Computed values

Calculations on interstitial hydrogen in amorphous indium gallium zinc oxide (In:Ga:Zn = 10:1:1) (realization no. 7 of the 177-atom cell, electron chemical potential at the CBM, atomic reference ½H2) with HSE (remark: a learned potential made the glass; the activation energy is too high, to judge by measurements) yield a formation energy of the most stable site plus percolation barrier for migration, charge +1 of -0.33 eV. Calculations on H interstitial in an amorphous In-Si mixed oxide (In:Si = 14:1 by moles of metal) (realization no. 4 of the 152-atom cell, electron chemical potential at the CBM, atomic reference ½H2) with HSE (remark: a learned potential made the glass; the activation energy is too high, to judge by measurements on In-Ga-Zn oxides) yield a formation energy of the most stable site plus percolation barrier for migration, charge +1 of -0.25 eV. Calculations on interstitial hydrogen in amorphous indium gallium zinc oxide (In:Ga:Zn = 2:1:3) (realization no. 1 of the 162-atom cell, electron chemical potential at the CBM, atomic reference ½H2) with HISS (remark: a learned potential made the glass; the activation energy is too high, to judge by measurements) yield a formation energy of the most stable site plus percolation barrier for migration, charge +1 of 0.35 eV. With r²SCAN, we obtain for interstitial H in amorphous In-Hf-Zn oxide (In:Hf:Zn = 3:1:2) (145-atom sample no. 3, Fermi level at the conduction band minimum, against ½H2) (remark: a learned potential made the glass; the activation energy is too high, to judge by measurements on In-Ga-Zn oxides) a formation energy of the most stable site plus percolation barrier for migration, charge +1 of 0.17 eV.